{"formula": "[Sc(C5H7O2)(OH)(H2O)3]+ in aqueous media", "case": "octahedral, singlet, ligand bound by 2 carbonyl O; ligand, in any protonation state: acetylacetonate", "xc": "ωB97M-V/SMD//B3LYP-D4 with no outer waters", "Sc–O (ligand carbonyl) Wiberg bond order": 0.47, "Sc–hydroxido Wiberg BO": 0.86, "Sc–O_w Wiberg bond index (min)": 0.28, "highest WBI among the Sc–H2O bonds": 0.32}